{"compound": "Mg2ZnCl6", "space_group": "C2/m, no. 12", "method": "PBE+D3(BJ)", "energy of formation [eV/atom]": -1.7}
{"compound": "zinc-blende Sn0.5Ge0.5", "method": "LDA+SOC", "remark": "doubtful: it includes the strain energy of another functional's geometry", "energy of formation [eV/atom]": 0.0}
{"compound": "ScInO3", "space_group": "R3c, no. 161", "method": "SevenNet-l3i5 (machine-learned potential)", "energy of formation [eV/atom]": -2.5}
{"compound": "SnGe5Se2Te4", "space_group": "Cm, no. 8", "method": "PBEsol", "energy of formation [eV/atom]": -0.2}
{"compound": "W2MoS6", "space_group": "Cm, no. 8", "method": "PBE+D3(BJ)", "energy of formation [eV/atom]": -1.0}
{"compound": "CsKSnCl6", "space_group": "F-43m, no. 216", "method": "PBE", "energy of formation [eV/atom]": -1.5}
{"compound": "Ga2Al4As2PSb3", "space_group": "Pm, no. 6", "method": "PBEsol", "energy of formation [eV/atom]": -0.2}
{"compound": "Ti6CN5", "space_group": "P2/m, no. 10", "method": "PBEsol", "energy of formation [eV/atom]": -1.8}
{"compound": "MoReS4", "space_group": "Pm", "system": "sheet, 1 layer", "method": "rev-vdW-DF2", "energy of formation [eV/atom]": -0.7}
{"compound": "NaSc3HgSb3As", "space_group": "R3m, no. 160", "method": "vdW-DF-C09", "remark": "doubtful: it includes the strain energy of another functional's geometry", "energy of formation [eV/atom]": -0.3}
{"compound": "HfThSi2O8", "space_group": "I-4m2, no. 119", "method": "PBEsol", "energy of formation [eV/atom]": -3.3}
{"compound": "BaAl4", "space_group": "I4/mmm, no. 139", "method": "SevenNet-0 (machine-learned potential)", "energy of formation [eV/atom]": -0.3, "lab value": "formation enthalpy -28 kcal/mol (298 K)"}